Calculated properties

* BaSrHf₂O₆ [Fm3̄m, No. 225]: GGA-PBE total energy minus that of the P4/mmm configuration in which 33% of pairs are unlike 3.521 meV atom⁻¹